Simulation summary

RPBE gives the (010) surface plane of MgZn3O4 (Pmc2_1) an adsorption energy of H by RPBE of 0.23 eV.

RPBE gives the (111) surface of LiCu7 (Fm-3m) (remark: relaxed again to a volume 8% larger than its try's) an adsorption energy of H by RPBE of -0.19 eV, an adsorption energy of OH by RPBE of -0.28 eV and an adsorption energy of H less that of OH by RPBE of 0.09 eV.

RPBE predicts that the (100) surface plane of Pd4Cu3Si (I4/mmm) has an adsorption energy of H by RPBE of -0.16 eV, an adsorption energy of OH by RPBE of -0.07 eV and an adsorption energy of H less that of OH by RPBE of -0.09 eV.

RPBE gives the (11-20) surface of ω-Zr (P6/mmm) (slab: large) an adsorption energy of H by RPBE of -0.969 eV.

RPBE gives the (20-1) surface plane of Co3Sn4 (C2/m) an adsorption energy of H by RPBE of -0.28 eV, an adsorption energy of OH by RPBE of -0.12 eV and an adsorption energy of H less that of OH by RPBE of -0.17 eV.

RPBE predicts that the (001) surface plane of La2BiN (P4/nmm) has an adsorption energy of H by RPBE of 0.68 eV.

RPBE predicts that the (01-1) surface plane of PdAg2Au2 (P-1) has an adsorption energy of H by RPBE of -0.02 eV, an adsorption energy of S by RPBE of -0.296 eV and an adsorption energy of H less that of S by RPBE of 0.27 eV.

RPBE predicts that the (100) surface plane of Y5Ge4 (Cmce) has an adsorption energy of H by RPBE of -0.57 eV.

RPBE predicts that the (100) surface plane of Nd2NiRu (P2_1/m) has an adsorption energy of H by RPBE of -0.74 eV.

RPBE gives the (001) surface plane of Gd2MnAl4Si2 (I4/mmm) an adsorption energy of H by RPBE of 0.20 eV.

RPBE predicts that the (001) surface of ScHf3Si4 (Pmm2) has an adsorption energy of H by RPBE of -0.33 eV, an adsorption energy of N by RPBE of -1.46 eV and an adsorption energy of H less that of N by RPBE of 1.13 eV.

RPBE predicts that the (301) surface plane of Pd8Al (I4/mmm) has an adsorption energy of H by RPBE of -0.45 eV, an adsorption energy of S by RPBE of -1.172 eV and an adsorption energy of H less that of S by RPBE of 0.73 eV.

RPBE predicts that the (310) surface plane of Ta4MoC4 (I4/m) (slab: large) has an adsorption energy of H by RPBE of -0.48 eV.

RPBE predicts that the (110) surface plane of LiCuMnO4 (Imma) has an adsorption energy of H by RPBE of -1.55 eV.

RPBE gives NiAs-type PtSb an adsorption energy of H by RPBE of -0.03 eV.

RPBE predicts that the (110) surface of Ti2MoAu (Fm-3m) (slab: large) has an adsorption energy of H by RPBE of -0.91 eV, an adsorption energy of OH by RPBE of -1.629 eV and an adsorption energy of H less that of OH by RPBE of 0.72 eV.